First-principles data

low-density amorphous structure of InGaZnO$_4$ at 5.53 grams per cubic centimetre, Zn atom (bonded to 4 O; 3.86 Å from the defect) at an O vacancy holding two H (charge +2; as one H on metal and a hydroxyl; the missing O was bonded to 4 In; nearest metals In at 2.3 Å, In at 2.3 Å, In at 2.3 Å, In at 2.6 Å and Ga at 3.6 Å) | r2SCAN (remark: not checked against measurements; a learned potential made the glass; without the cell's charged background, about 0.2 eV higher per unit of positive charge; with the core hole its sign may differ) | Zn 1s BE shift (initial state only) vs. mean Zn BE of the defect-free film -0.05 eV | initial-state Zn 1s core-level binding energy shift relative to the same atom in the defect-free structure 0.03 eV
amorphous indium gallium zinc oxide with an atomic ratio of In:Ga:Zn = 1:1:4, Zn atom (bonded to 4 O; 3.59 Å from the defect) at an O vacancy holding one H (charge +1; as H on metal; the missing O was bonded to 2 Ga and 1 Zn; nearest metals Zn at 1.9 Å, Ga at 1.9 Å, Ga at 1.9 Å, Ga at 3.2 Å and Ga at 3.4 Å) | r2SCAN (remark: not checked against measurements; a learned potential made the glass; without the cell's charged background, about 0.2 eV higher per unit of positive charge; with the core hole its sign may differ) | Zn 1s BE shift (initial state only) vs. mean Zn BE of the defect-free film -0.03 eV | initial-state Zn 1s core-level binding energy shift relative to the same atom in the defect-free structure 0.04 eV